DFT results

Compound & System & Functional & Remark & Result \\
\hline
amorphous form of InGaZnO₄ & O atom (neighbours Ga at 1.89 Å (which has 4 O), In at 2.12 Å (6 O), Zn at 2.17 Å (4 O), In at 2.19 Å (5 O); 2.78 Å from the defect) at an O vacancy (charge 0; the missing O was bonded to 1 In, 1 Ga and 2 Zn; nearest metals In at 1.7 Å, Zn at 1.9 Å, Zn at 2.1 Å, Ga at 2.6 Å and In at 3.3 Å), broadening of 1 eV, energy axis shifted so the ZnO peak matches experiment & r2SCAN with half a core hole & such values missed their lab check; a learned potential made the glass & O K-edge XANES onset energy at σ = 0.25 Mb 532.08 eV; absorption-weighted mean photon energy ⟨E⟩ at the O K edge from 528 to 548 eV 538.72 eV; E_peak (O K-edge XAS, peak 1 of 2) 534.0 eV; O K-edge XAS peak position (peak 2 of 2) 538.6 eV \\
(OH + H)/Si(100)-(2×1) (one pair per dimer, all OH on one side of the row) & surface Si atom (bonded to H and 2 Si, and to C of the adsorbate; 1.4 Å below the adsorbate-free surface's top heavy atom) beside reacted benzaldehyde (inserted into a surface Si-Si bond), 0.85 nm⁻² coverage & r2SCAN ΔSCF on r2SCAN+rVV10 geometries & its lab check passed, but had no case like this; other products may be lower & Si 2p3/2 XPS binding energy referred to the vacuum level of the surface before adsorption and calibrated to a single measured peak 103.93 eV; binding energy offset of the silicon 2p3/2 photoemission peak from the substrate's own peak 0.36 eV; Si 2p3/2 CLS in the initial-state approximation, relative to the substrate peak -0.06 eV; final-state contribution to the Si 2p3/2 core-level shift relative to the substrate peak 0.42 eV \\
the gas-phase dissociative ionization e⁻ + SiF2(OSiH3) → SiF(OSiH3)⁺ + F + 2 e⁻ & - & B2GP-PLYP-D3(BJ)//ωB97X-D3(BJ) & not checked against measurements & thermodynamic threshold energy at 0 K 13.95 eV \\
H interstitial near the Al₂O₃/4H-SiC(0001) interface & 3.7 Å into the amorphous Al2O3 from interface 1, the Si face, (0001), of 4H-SiC against Al2O3, bonded to 1 O at charge +1, bonded to 2 Al at charge -1 & TASK & one site in one model; one charge is only metastable; its depth differs with its charge; the same calculation in HSE06 missed its lab check & thermodynamic transition level ε(+1/0) relative to the 4H-SiC valence band maximum 3.65 eV \\
Ni diffusion along the Σ7 (321)[-111] symmetric tilt grain boundary in bcc W & - & r²SCAN & this method missed its lab check & activation energy for diffusion along [1̄11] (including any defect formation energy) 0.79 eV; activation energy for diffusion along [14̄5] (including any defect formation energy) 4.27 eV; minimum activation energy over directions, referenced to bulk diffusion -4.28 eV; difference between grain-boundary and bulk activation energies plus segregation energy (lowest-barrier direction) -5.71 eV \\
a-In-Ga-O (cation ratio In:Ga = 1:5) & Ga atom (neighbours O at 1.80, 1.93, 2.11 and 2.23 Å; H at 1.56 Å; nearest metal Ga at 2.89 Å; 1.56 Å from the defect) at interstitial H (charge -1; as H on metal; nearest metals Ga at 1.6 Å, Ga at 2.0 Å, Ga at 2.4 Å, In at 3.1 Å and Ga at 3.2 Å) & LAK ΔSCF on r2SCAN geometries & not checked against measurements; a learned potential made the glass; usually not the lowest form at this charge; without the cell's charged background, about 0.2 eV higher per unit of positive charge & XPS chemical shift ΔEb of the Ga 2p level relative to its mean in the defect-free film -0.28 eV \\
aqueous cleavage of the Ga-O bond of Ga(OH)2(H2O)-OIn(OH)2(H2O) (a cluster model of an oxide of In, Ga, Zn or Sn, such as IGZO or ITO) by F⁻ & 3 additional explicit waters, etchant concentration 1 mol/L, via initial coordination of the entering group to the metal & PBE0-D3(BJ)/SMD//B3LYP-D4 & this method missed its lab check; includes the metal's uptake of water; the metal may hold too few waters; forms with a further bridge, which can be much lower, were left out & free energy of the pre-reaction complex with respect to the isolated reactants at 25 °C -21.4 kJ/mol; Gibbs free energy of the first transition state (Ga-F bond formation) relative to the separated reactants at 25 °C 10.6 kJ/mol; G_rel of the intermediate after coordination of a new non-water ligand to the metal and before bond cleavage (25 °C, reference: separated reactants) -14.5 kJ/mol; Gibbs energy at 25 °C of the second transition state, where the gallium–oxygen bond breaks, referenced to infinitely separated reactants 2.9 kJ/mol; ΔG(separated reactants → product complex) at 25 °C -11.8 kJ/mol \\
amorphous mixed oxide of indium, gallium and zinc in the atomic proportions 2:1:2 & O atom (bonded to 1 Ga and 3 Zn at 1.86 to 2.15 Å), no defects, quench #4 & LAK on r2SCAN geometries & such values missed their lab check; a learned potential made the glass & ¹⁷O C_Q 2.88 MHz \\
CH₃CH + O → CH₃C + OH reaction with all species adsorbed on Ni(111) & - & optB88-vdW//rev-vdW-DF2 & not checked against measurements & reaction energy for separately adsorbed reactants and products -0.43 eV \\
polar orthorhombic (Pca21) ZrO2 with Lu on 18.8% of the cation sites and compensating vacancies on 4.69% of the O sites & stress-free, one quasi-random Zr26Lu6O61 cell & HSE06 on r2SCAN+rVV10 geometries & not checked against measurements; the polar phase is strongly distorted & computed E_gap (counting any defect levels) 5.1 eV \\
amorphous mixed oxide of indium, gallium and zinc in the atomic proportions 1:4:1 & O atom (bonded to 3 Ga; 3.80 Å from the defect) at an O vacancy (charge +2; the missing O was bonded to 1 In and 2 Ga; nearest metals Ga at 1.7 Å, Ga at 2.1 Å, In at 2.8 Å, Zn at 3.0 Å and Ga at 3.4 Å) & HSE06 on r2SCAN geometries & such values missed their lab check; a learned potential made the glass & ¹⁷O C_Q 6.56 MHz \\
fluorinated α-Al2O3(0001), with 15.3 F per nm² & top Al atom (originally bonded to 3 O and 3 F) carrying 1 C2H5 (the surface has 1 F fewer), 1.37 nm² cell & r2SCAN+rVV10 & - & atomic charge of Al from Bader analysis 2.58 e; combined Bader charge of the ligands -0.74 e; outward displacement Δz of the aluminum atom 0.08 angstrom; shortest bond length between the Al atom and the surface 1.78 angstrom; number of bonds still linking the Al atom to the surface 5 \\